First-principles data

| crystal | space group | theory | result | expt. |
|---|---|---|---|---|
| LiCa2Tl | Fm-3m | PBE | density 4.19 g/cm³; energy above competing phases -17 meV/atom; cohesive energy 2.15 eV/atom; states at Fermi level 0.60 per eV per atom | - |
| Ta$_{5}$O$_{8}$Cl$_{7}$ | Cmmm, orthorhombic | r²SCAN | density 2.86 g/cm³; energy above competing phases 27 meV/atom; cohesive energy 5.99 eV/atom | - |
| ordered Cs$_{0.5}$Li$_{0.5}$F | Ima2, orthorhombic | r²SCAN | density 4.22 g/cm³; energy above competing phases 62 meV/atom; cohesive energy 3.96 eV/atom | - |
| CrOsO$_{4}$ (chromium osmium oxide) | P-42$_{1}$m, tetragonal | r²SCAN+U | density 8.15 g/cm³; energy above competing phases -37 meV/atom; states at Fermi level 0.05 per eV per atom | - |
| Ca$_{5}$B$_{3}$N$_{6}$ | Im-3m, cubic | r²SCAN+rVV10 | density 2.68 g/cm³; energy above competing phases 36 meV/atom; cohesive energy 5.51 eV/atom; states at Fermi level 0.37 per eV per atom | - |
| ZrTiAs (zirconium titanium arsenide) | I4/mmm, tetragonal | PBE | density 6.65 g/cm³; cohesive energy 5.81 eV/atom; states at Fermi level 0.51 per eV per atom | - |
| Sr$_{3}$Cr$_{2}$O$_{8}$ (strontium chromium oxide) | R-3m, rhombohedral | PBE | density 4.43 g/cm³; energy above competing phases -28 meV/atom; cohesive energy 5.43 eV/atom; states at Fermi level 0.76 per eV per atom | - |
| NaGaH$_{4}$ (sodium gallium hydride) | C222$_{1}$, orthorhombic | r²SCAN | density 2.06 g/cm³; energy above competing phases 10 meV/atom; cohesive energy 2.36 eV/atom | - |
| KLa$_{2}$FeO$_{4}$ (potassium lanthanum iron oxide) | P-3m1, trigonal | r²SCAN+U | density 4.89 g/cm³; energy above competing phases 118 meV/atom | - |
| Co₄NaSe₄ | Pmm2 | r²SCAN | density 4.75 g/cm³; energy above competing phases 78 meV/atom; cohesive energy 3.72 eV/atom; states at Fermi level 0.38 per eV per atom | - |
| intermetallic YCoGa | P-62m, hexagonal | r²SCAN | density 6.76 g/cm³; energy above competing phases 152 meV/atom; cohesive energy 4.25 eV/atom; states at Fermi level 0.64 per eV per atom | - |
| Cs2Rb2Al5F19 | P4/mmm | r²SCAN | density 3.89 g/cm³; energy above competing phases 44 meV/atom; cohesive energy 4.98 eV/atom | - |
| Li4Ta2S7 | C2/m | r²SCAN | density 4.07 g/cm³; cohesive energy 4.54 eV/atom; states at Fermi level 0.15 per eV per atom | - |
| intermetallic LaPtIn | Pnma, orthorhombic | PBE | density 10.22 g/cm³; energy above competing phases 22 meV/atom; cohesive energy 4.98 eV/atom; states at Fermi level 0.52 per eV per atom | - |
| KSrCrF$_{6}$ (potassium strontium chromium fluoride) | I-4, tetragonal | r²SCAN+U | density 3.76 g/cm³; energy above competing phases 38 meV/atom | - |
| WNiP$_{2}$ (tungsten nickel phosphide) | P6$_{3}$/mmc, hexagonal | PBE | density 9.26 g/cm³; energy above competing phases -37 meV/atom; cohesive energy 5.51 eV/atom; states at Fermi level 0.27 per eV per atom | - |
| Ca2Pd4GeAs | Pmn21 | PBEsol | density 7.53 g/cm³; states at Fermi level 0.32 per eV per atom | - |
| tetragonal TlInTe2 | I4/mcm | r²SCAN | density 6.99 g/cm³; energy above competing phases -76 meV/atom; cohesive energy 2.75 eV/atom | - |
| TaTe$_{2}$ (tantalum telluride) | R-3m, rhombohedral | r²SCAN+rVV10 | density 8.74 g/cm³; energy above competing phases 24 meV/atom; states at Fermi level 0.46 per eV per atom | TaTe2 (C2/m): density 9.4 g/cm³ |
| CoSO$_{4}$ | I-4, tetragonal | r²SCAN+U | density 2.80 g/cm³; energy above competing phases 49 meV/atom | CoSO4 (phase not stated): density 3.7 g/cm³ |
| Hf$_{3}$Ni$_{2}$Si$_{3}$ (hafnium nickel silicide) | Cmcm, orthorhombic | PBE | density 9.97 g/cm³; energy above competing phases -4 meV/atom; cohesive energy 6.18 eV/atom; states at Fermi level 0.43 per eV per atom | density 9.97 g/cm³ (orthorhombic, X-ray density, X-ray diffraction) |
| CsCo2(PO4)2 | I-4 | r²SCAN | density 2.95 g/cm³; energy above competing phases 41 meV/atom; cohesive energy 5.05 eV/atom | - |
| SiO$_{2}$ | P-42$_{1}$m, tetragonal | r²SCAN | density 1.71 g/cm³; energy above competing phases 35 meV/atom; cohesive energy 6.44 eV/atom | SiO2 (amorphous, fused quartz glass): density 2.2 g/cm³ (293 K); SiO2 (quartz, P3121): cohesive energy 1851 kJ/mol, or 6.395 eV per atom (0 K) |
| Na$_{5}$LiO$_{3}$ (sodium lithium oxide) | C2/m, monoclinic | PBE | density 2.31 g/cm³; energy above competing phases 47 meV/atom; cohesive energy 3.08 eV/atom | - |